First-principles data

Compound  Method  Remark  Electron barrier [eV]  Hole barrier [eV]
yttrium(0001)/1L-GaSe contact  r2SCAN+rVV10 with HSE06 band edges  the sheet didn't stay whole; this method failed a lab check: a barrier's change between two contacts, against spectra  1.95  1.04
niobium diselenide (0001) (P6_3/mmc)/potassium hydride (100) (Fm-3m) contact  r2SCAN+rVV10 with HSE06 band edges  this method failed a lab check: a barrier's change between two metals on one substrate  3.96  0.549